First-principles data

DFT (r2SCAN) predicts that CaTiGa in P4/nmm has a formation energy per atom of -0.32 eV/atom.
SOGGA11 gives CaSnSeO6 in P312, trigonal an average electron effective mass of 0.73 m₀.
DFT (PBEsol) predicts that CaOF in C2/m, monoclinic has a formation energy per atom of -3.03 eV/atom.
DFT (PBEsol) gives the titanium platinum lead silicide Ti2Pt2PbSi in P-4m2, tetragonal an average volume per atom of 18.4 Å³ per atom.
DFT (r2SCAN) gives the hafnium zirconium tin selenide HfZrSnSe6 in R3, rhombohedral a calculated direct band gap of 0.892 eV.
r²SCAN+rVV10 predicts that Ti4Ni4In2BiSb in I-4, tetragonal has an average volume per atom of 17.3 Å³ per atom.
DFT (PBEsol) gives beta-gallium sesquioxide in C2/m, monoclinic ((100)-plane biaxial strain: +2.4%, cell clamped out of plane) a strain energy Es of 14.35 meV atom⁻¹ and a mean in-plane stress (negative in compression) of 8.597 GPa.
PBEsol+DMFT gives NbZn2Al in P4/mmm a maximum dynamically screened moment of a d shell in the paramagnetic state of 0.018 Bohr magnetons, a largest instantaneous d-shell moment m_inst of 1.718 Bohr magnetons and a quasi-particle mass in units of the bare band mass of 1.083.
optB88-vdW predicts that intermetallic NiSn4 in I4/mmm, tetragonal (under biaxial strain of -2.4% in the (001) plane) has an average volume per atom of 23.6 Å³ per atom.
HSE06+BSE predicts that Sr2ScO3Cl in P4/nmm (-1.5% uniaxial strain along [110]) has a 589 nm refractive index with excitonic contributions included of 2.023.
PET-OMat-S (machine-learned potential) predicts that the barium lithium silicide BaLiSi in P63/mmc, hexagonal (remark: doubtful: it relaxed to a cell whose proportions differ from the given one's by over 8%) has a formation energy per atom of -0.17 eV/atom.
DFT (PBEsol) predicts that the yttrium gallium aluminum nitride YGa2AlN4 in Pmm2, orthorhombic (remark: without LO-TO splitting) has a top zone-centre optical mode of 731 cm^-1.